According to DFT (PBEsol), the band of the antisymmetric C-H stretch of CH3 bonded to C (2 modes per cell) at the reacting site after the step N-H* + Si(nPr)Cl3 → N-Si(nPr)Cl2* + HCl on β-Si₃N₄(0001) with NH₂ and NH coverages of 6.0 and 6.0 nm⁻² (in-plane cell area of 1.5 nm²) (remark: such values missed their lab check in r2SCAN+rVV10; the product may have lower forms) has a mean harmonic wavenumber weighted by IR intensity of 3016 cm-1.
At the B3LYP-D4/C-PCM level, the third intermediate in the aqueous cleavage of the Si-O bond of SiF3-OSi(OH)3 (a cluster model of SiO2) by water (3 further explicit waters, in pure water, associative path; at this point: adduct) shows a distance between the central Si and the leaving O of 1.940 Å.
According to LAK on r²SCAN geometries, an O atom (bonded to 2 Ga and 2 Zn; 3.07 Å from the defect) at an O vacancy holding one H (charge -1; as H on metal; the missing O was bonded to 1 In, 2 Ga and 1 Zn; nearest metals Ga at 1.7 Å, Ga at 1.7 Å, Zn at 1.9 Å, In at 2.6 Å and Ga at 3.2 Å) in amorphous mixed oxide of indium, gallium and zinc in the atomic proportions 1:3:6 (remark: such values missed their lab check; a learned potential made the glass; metals trap two of the electrons, and in HSE06 such forms are almost never as stable as charge +1) has a C_Q (e²qQ/h) of ¹⁷O of 2.57 MHz.
At the r²SCAN on r²SCAN+rVV10 geometries level, an O atom (in CO; bonded to C) of reacted Mo(CO)6 (split into C5MoO5 (on Co) and CO (on Co)) on adsorbate-free Co(0001) (at a coverage of 1.19/nm²) (remark: other products may be lower) shows an atoms-in-molecules (AIM) charge on O in the ground state of -1.08 e, a Bader charge on O in the core-hole state, including the charge of the hole of -0.72 e and an increase in the adsorbate's Bader electron population with the core hole (an overestimate of the charge transfer) of 0.97.
According to r²SCAN + SOC, FeB-type YNi (r²SCAN geometry, b < c < a setting) has an a-axis ρ₀λ figure of merit in the constant-mean-free-path approximation of 14.0 ×10⁻¹⁶ Ω m², a (ρ₀λ)_b, constant mean free path of 11.9 ×10⁻¹⁶ Ω m², a (ρ₀λ)_c, constant mean free path of 26.0 ×10⁻¹⁶ Ω m² and a ρ0λ from the directionally averaged conductivity in the constant-mean-free-path approximation of 15.5 ×10⁻¹⁶ Ω m².
According to r²SCAN-D4//ωB97X-D3(BJ), the gas-phase dissociative ionization e⁻ + Rh(hfac)(C2H4) → Rh(C2H4)⁺ + hfac + 2 e⁻ (hfac: hexafluoroacetylacetonato) (remark: not checked against measurements) has a thermodynamic energy threshold E_thr at 0 K of 11.13 eV.
According to PBEsol on r²SCAN geometries, interstitial Co in TaC in Fm-3m (remark: not checked against measurements) has a solution energy of Co relative to bulk Co of 4.49 eV.
At the optB88-vdW//r²SCAN+rVV10 level, tetrakis(ethylmethylamido)hafnium adsorbed on a full inhibitor layer of trimethoxy(propyl)silane (bound by Si(nPr)(OMe)3 → SiC6H15O3* + ½ H2; 1.9 per nm²), less one molecule per cell, on clean ruthenium (0001) surface (A = 1.57 nm² per cell) (remark: not checked against measurements; the inhibitors move aside, over an unknown barrier) shows an E_ads of the molecule (negative = bound) of -1.80 eV.
At the r²SCAN+rVV10 level, a freestanding HfO₂ membrane with (101) faces and 8 cation layers, derived from the polar oIII polymorph (Pca2_1) (polar axis c, in-plane lattice relaxed, with areas as cut, with 1 × (OH⁻ added on the positive face and H⁺ added on the negative face) per 36 Å² cell) (remark: not checked against measurements) shows a mean cation Bader charge QB in cation layer 7 from the positively polarised surface of 2.65 e and a mean cation Bader charge QB in cation layer 8 from the positively polarised surface of 2.60 e.
At the r²SCAN with HSE06 band edges level, an Ir-for-Ti substitution (Ir_Ti) in anatase (TiO₂) (remark: spin-orbit coupling matters here, and is left out; less sure for a partly filled d or f shell; the host's gap is unsure) shows a (3+/4+) defect level above the top of the valence band of 0.58 eV, a (3+/4+) defect level below the bottom of the conduction band of 3.06 eV, a (2+/3+) defect level above the top of the valence band of 0.91 eV, a (2+/3+) defect level below the bottom of the conduction band of 2.72 eV, a (1+/2+) defect level above the top of the valence band of 1.73 eV and a (1+/2+) defect level below the bottom of the conduction band of 1.90 eV.
According to r²SCAN+rVV10, one H2O molecule on free-standing monolayer h-BN with a four-atom hole (one N and its three neighbours) whose 6 rim atoms are replaced by O (at the transition state for passing through) has a calculated Γ-point band gap (68-atom sheet supercell) of 4.51 eV.
According to RPBE + transition-state theory with a kT/h prefactor, a Si dangling bond (backed by one Ge, one O and one Si) near the interface of HfO2/SiO2 on Si0.5Ge0.5(001) strained to Si (0.4 Å into the Si0.5Ge0.5 from interface 4, the lower (001) face of Si0.5Ge0.5 against SiO2, total charge 0, reaction: Si-H → bare Si + H in a nearby bond) (remark: one path at one site in one model; the bonds that change differ from those named; the same calculation in HSE06 missed its lab check) has a log10(kf/s⁻¹) with zero-point energy correction at 125 °C of -18.2, a log10(kf/s⁻¹) with zero-point energy correction at 400 °C of -5.3, a base-10 logarithm of the reverse rate constant (s⁻¹) including zero-point energy at 125 °C of 3.2 and a base-10 logarithm of the reverse rate constant (s⁻¹) including zero-point energy at 400 °C of 7.4.